DFT results

1. BiFeSe (Pbca), at 300 K: r2SCAN (remark: metallic, and in good metals electrons carry most of the heat; the lattice part leaves out scattering by electrons, so may be too high) grain-interior phonon thermal conductivity parallel to a at 100 nm grain size 1.7 W/mK, phonon thermal conductivity in the b direction inside one 100 nm grain 1.6 W/mK, grain-interior phonon thermal conductivity parallel to c at 100 nm grain size 1.4 W/mK
2. Sc2IrO6 (P4_2/mnm), at 600 K: r2SCAN grain-interior phonon thermal conductivity parallel to a at 100 nm grain size 4.6 W/mK, phonon thermal conductivity in the b direction inside one 100 nm grain 4.6 W/mK, grain-interior phonon thermal conductivity parallel to c at 100 nm grain size 4.3 W/mK
3. double perovskite Sr2InTaO6, at 300 K: r2SCAN grain-interior phonon thermal conductivity parallel to a at 100 nm grain size 3.0 W/mK, phonon thermal conductivity in the b direction inside one 100 nm grain 3.0 W/mK, grain-interior phonon thermal conductivity parallel to c at 100 nm grain size 3.1 W/mK
4. InAlO3 (R-3), at 300 K: r2SCAN grain-interior phonon thermal conductivity parallel to a at 100 nm grain size 7.1 W/mK, phonon thermal conductivity in the b direction inside one 100 nm grain 7.1 W/mK, grain-interior phonon thermal conductivity parallel to c at 100 nm grain size 6.8 W/mK
5. ZnRuTeO6 (P4_2nm), at 600 K: r2SCAN grain-interior phonon thermal conductivity parallel to a at 100 nm grain size 5.4 W/mK, phonon thermal conductivity in the b direction inside one 100 nm grain 5.4 W/mK, grain-interior phonon thermal conductivity parallel to c at 100 nm grain size 5.9 W/mK
6. Tl2SrO4 (Pnma), at 300 K: r2SCAN grain-interior phonon thermal conductivity parallel to a at 100 nm grain size 1.6 W/mK, phonon thermal conductivity in the b direction inside one 100 nm grain 3.2 W/mK, grain-interior phonon thermal conductivity parallel to c at 100 nm grain size 1.6 W/mK
7. VS3 (P21/m), at 600 K: r²SCAN+rVV10 grain-interior phonon thermal conductivity parallel to a at 100 nm grain size 3.4 W/mK, phonon thermal conductivity in the b direction inside one 100 nm grain 4.8 W/mK, grain-interior phonon thermal conductivity parallel to c at 100 nm grain size 0.51 W/mK
8. BiNiIO6 (P-31c), at 300 K: r2SCAN grain-interior phonon thermal conductivity parallel to a at 100 nm grain size 3.7 W/mK, phonon thermal conductivity in the b direction inside one 100 nm grain 3.7 W/mK, grain-interior phonon thermal conductivity parallel to c at 100 nm grain size 3.2 W/mK
9. CuGePS (R3m), at 600 K: r2SCAN grain-interior phonon thermal conductivity parallel to a at 100 nm grain size 4.9 W/mK, phonon thermal conductivity in the b direction inside one 100 nm grain 4.9 W/mK, grain-interior phonon thermal conductivity parallel to c at 100 nm grain size 3.7 W/mK
10. Sr4Te3Se (P2/c), at 300 K: r²SCAN+rVV10 grain-interior phonon thermal conductivity parallel to a at 100 nm grain size 3.8 W/mK, phonon thermal conductivity in the b direction inside one 100 nm grain 3.4 W/mK, grain-interior phonon thermal conductivity parallel to c at 100 nm grain size 3.7 W/mK
11. Y2CSe (R3m), at 300 K: r2SCAN grain-interior phonon thermal conductivity parallel to a at 100 nm grain size 7.2 W/mK, phonon thermal conductivity in the b direction inside one 100 nm grain 7.2 W/mK, grain-interior phonon thermal conductivity parallel to c at 100 nm grain size 5.5 W/mK
12. CaIr(BO3)2 (R-3), at 300 K: r2SCAN grain-interior phonon thermal conductivity parallel to a at 100 nm grain size 9.3 W/mK, phonon thermal conductivity in the b direction inside one 100 nm grain 9.3 W/mK, grain-interior phonon thermal conductivity parallel to c at 100 nm grain size 3.4 W/mK
13. Y2MoO5 (Pnma), at 300 K: r²SCAN+U grain-interior phonon thermal conductivity parallel to a at 100 nm grain size 4.4 W/mK, phonon thermal conductivity in the b direction inside one 100 nm grain 6.7 W/mK, grain-interior phonon thermal conductivity parallel to c at 100 nm grain size 4.8 W/mK
14. Ac2O3 (P-3m1), at 300 K: r2SCAN grain-interior phonon thermal conductivity parallel to a at 100 nm grain size 3.0 W/mK, phonon thermal conductivity in the b direction inside one 100 nm grain 3.0 W/mK, grain-interior phonon thermal conductivity parallel to c at 100 nm grain size 2.6 W/mK
15. Sr3V2H2O5 (Immm), at 300 K: r2SCAN grain-interior phonon thermal conductivity parallel to a at 100 nm grain size 4.9 W/mK, phonon thermal conductivity in the b direction inside one 100 nm grain 6.6 W/mK, grain-interior phonon thermal conductivity parallel to c at 100 nm grain size 3.2 W/mK
16. CuRuTeO6 (C2/c), at 300 K: r2SCAN grain-interior phonon thermal conductivity parallel to a at 100 nm grain size 4.6 W/mK, phonon thermal conductivity in the b direction inside one 100 nm grain 4.7 W/mK, grain-interior phonon thermal conductivity parallel to c at 100 nm grain size 2.6 W/mK
17. Pb2As3O6Br (P2_1/m), at 300 K: r2SCAN grain-interior phonon thermal conductivity parallel to a at 100 nm grain size 0.53 W/mK, phonon thermal conductivity in the b direction inside one 100 nm grain 1.4 W/mK, grain-interior phonon thermal conductivity parallel to c at 100 nm grain size 0.33 W/mK
18. calcium metavanadate (C2/m), at 300 K: r2SCAN grain-interior phonon thermal conductivity parallel to a at 100 nm grain size 1.8 W/mK, phonon thermal conductivity in the b direction inside one 100 nm grain 6.0 W/mK, grain-interior phonon thermal conductivity parallel to c at 100 nm grain size 2.7 W/mK
19. MgZnSi2O6 (C2/c), at 600 K: r2SCAN grain-interior phonon thermal conductivity parallel to a at 100 nm grain size 2.4 W/mK, phonon thermal conductivity in the b direction inside one 100 nm grain 2.1 W/mK, grain-interior phonon thermal conductivity parallel to c at 100 nm grain size 4.8 W/mK
20. MgSb2Te4 (R-3m), at 300 K: r²SCAN+rVV10 grain-interior phonon thermal conductivity parallel to a at 100 nm grain size 1.6 W/mK, phonon thermal conductivity in the b direction inside one 100 nm grain 1.6 W/mK, grain-interior phonon thermal conductivity parallel to c at 100 nm grain size 0.46 W/mK
21. RbGd2CuS4 (Cmcm), at 300 K: r2SCAN grain-interior phonon thermal conductivity parallel to a at 100 nm grain size 3.2 W/mK, phonon thermal conductivity in the b direction inside one 100 nm grain 1.4 W/mK, grain-interior phonon thermal conductivity parallel to c at 100 nm grain size 1.6 W/mK
22. Ca2PbAlF9 (P-1), at 300 K: r²SCAN+rVV10 grain-interior phonon thermal conductivity parallel to a at 100 nm grain size 1.4 W/mK, phonon thermal conductivity in the b direction inside one 100 nm grain 1.5 W/mK, grain-interior phonon thermal conductivity parallel to c at 100 nm grain size 1.0 W/mK